Computed values

## bare Mo(110), reaction C5H14NSi* + H2O → SiMe3(NMe2) + OH* at a full inhibitor layer of (dimethylamino)trimethylsilane (bound by SiMe3(NMe2) → SiC5H14N* + ½ H2; 2.0 per nm²), 1.54 nm² cell
r2SCAN+rVV10 results
remark: this method missed its lab check on layers' densities and losses; includes a rearrangement of the surface
E_TS − E_IS, with the adsorbed state as initial state (IS): 0.58 eV

## H-terminated Si(001)-(2×1), reaction GaCH3(g) + H* → GaH(CH3)* (insertion in a surface bond) at a surface Si atom, A_cell = 2.36 nm²
RPBE//r2SCAN+rVV10 results
remark: not checked against measurements
E(TS) − E(adsorbed reactants): 0.80 eV
barrier height measured from the separated reactants: 0.76 eV
barrier ΔE‡ to the back reaction: 1.46 eV

## α-cristobalite SiO2(101) with 4.9 Cl per nm², reaction Ru(tmm)(CO)3 → Ru(tmm)(CO)2* + CO (Ru(tmm)(CO)3 = tricarbonyl(trimethylenemethane)ruthenium), 1.63 nm² cell
optB88-vdW//r2SCAN+rVV10 results
remark: r2SCAN+rVV10 missed its lab check on barriers
E_TS − E_IS, with the adsorbed state as initial state (IS): 1.74 eV
energy of the transition state with respect to the separated reactants: 1.14 eV

## fluorinated m-HfO2(-111) with 18.3 F/nm², ligand transfer F* + AlH(CH3)2 → H* + AlF(CH3)2, which hands H to a top Hf atom (originally bonded to 5 F and 3 O), 1.31 nm² slab cell
rev-vdW-DF2//r2SCAN+rVV10 results
remark: r2SCAN+rVV10 missed its lab check on barriers; a lower path may exist; other bonds change too; the starting site has a lower form; the surface is metastable, as it has a lower form
forward activation barrier starting from the adsorbed reactant: 1.03 eV
E_TS − E_separated reactants: -0.47 eV
reverse activation energy from the adsorbed products: 1.73 eV
max_(i<j) (E_j − E_i) along the reaction path, including desorption: 2.06 eV

## GaN(10-10) surface terminated by one NH2 per top-layer Ga and one H per top-layer N, reaction N-GaMe2* + H → N-GaMe(CH2)* + H2 (hydrogen abstraction by a radical; following N-H* + GaMe3 → N-GaMe2* + CH4; the grafted Ga is bonded to one N and one NH2 of the surface), in-plane supercell area 0.99 nm²
RPBE//r2SCAN+rVV10 results
remark: not checked against measurements
surface reaction barrier from the adsorbed reactant, E_act: 0.11 eV
E_TS − E(separated reactants): 0.22 eV
reverse activation energy from the adsorbed products: 0.44 eV
ΔE‡_overall, largest rise from any state to a subsequent one, desorption step included: 0.22 eV

## amorphous Al2O3 with 7.2 OH per 100 Å² of surface, reaction O-H* + Ru(C6H6)(chd) → O-Ru(C6H6)(chd·H)* (Ru(C6H6)(chd) = (benzene)(1,3-cyclohexadiene)ruthenium), in-plane cell area 1.11 nm²
HSE06-D3(BJ)//r2SCAN+rVV10 results
remark: r2SCAN+rVV10 missed its lab check on barriers; a lower path may exist; includes a surface proton's move; one patch of a glass that a learned potential made; other bonds change too; the slab has a lower form
E_TS − E_IS, with the adsorbed state as initial state (IS): 1.00 eV

## otherwise clean Si(001)-2×1, with one Ge atom just under the site, reaction SiH2* → SiH* + H* (decomposition of an adsorbed fragment; the group's H moves to a surface Si atom that is bonded to its site) bridging neighbouring atoms of two dimers in one row (Si and Si), 2.36 nm² cell
r2SCAN+rVV10 results
remark: this method missed its lab check on barriers; a state with two lone dangling bonds may have a lower, spin-polarized form
ΔE‡: 1.01 eV
ΔE‡_rev: 0.72 eV

## amorphous Si2N2O with 1.7 NH2, 3.4 OH and 3.4 NH per nm², reaction BuSH → SBu* + H* (by S-H scission, opening one of the surface's Si-N bonds; BuSH = butanethiol), 1.18 nm² cell
HSE06-D3(BJ)//r2SCAN+rVV10 results
remark: r2SCAN+rVV10 missed its lab check on barriers; its edge-sharing tetrahedra may be unusually reactive; one patch of a glass that a learned potential made; the slab has a lower form
E_TS − E_IS, with the adsorbed state as initial state (IS): 1.47 eV
energy of the transition state with respect to the separated reactants: 0.67 eV

## (2×1)-reconstructed Ge(100) surface with each dimer atom capped by a single Br, etch step (*Ge)2GeBr2 + HF(g) → (*Ge)GeBr2F + *GeH (HF breaking the Ge-Ge back bond; once the site has reacted with 1 Br2), A_cell = 1.28 nm²
r2SCAN+rVV10 results
remark: this method missed its lab check on barriers; a barrierless path may exist; a higher saddle may lie on the way; includes the strain of a crowded layer; other bonds change too; the saddle covers only a later part of the step
E(TS) − E(adsorbed reactants): 0.86 eV
energy of the transition state with respect to the infinitely separated reactants: 0.57 eV
E_a,overall (largest value of later-state energy minus earlier-state energy): 0.86 eV

## hydroxylated anatase TiO2(001), with 4.7 terminal OH per nm², reaction O-H* + InMe3 → O-InMe2* + CH4 (first ligand exchange), 1.28 nm² cell
ωB97M-V//r2SCAN+rVV10 results
remark: r2SCAN+rVV10 missed its lab check on barriers
surface reaction barrier from the adsorbed reactant, E_act: 0.65 eV
E_TS − E(separated reactants): -0.32 eV

## β-Si3N4(0001) with 6.0 OH and 6.0 NH per nm², etch step (*N)2(*NH)SiF + HCl(g) → (*N)2SiClF···*NH2 (HCl adding across the Si-N back bond (to *NH)), 1.50 nm² cell
HSE06-D3(BJ)//r2SCAN+rVV10 results
remark: r2SCAN+rVV10 missed its lab check on barriers; the surface is metastable, as it has a lower form
E(TS) − E(adsorbed reactants): 1.10 eV
energy of the transition state with respect to the infinitely separated reactants: 0.84 eV
reverse barrier height (from an intermediate state): 0.31 eV
E_a,overall (largest value of later-state energy minus earlier-state energy): 1.10 eV

## bare Pt(111), reaction H2 → H* + H* (dissociative adsorption), 1.07 nm² cell
r2SCAN+rVV10 results
remark: this method missed its lab check on barriers; no saddle was found
activation energy relative to the initial point of the path: 0.00 eV